DFT results

Within rev-vdW-DF2, H2Se adsorbed on bare Cu(111) (coverage 1.14 per nm², intact) is found to have a shortest interfacial Se-Cu bond, adsorbate Se to substrate Cu of 2.53 Å.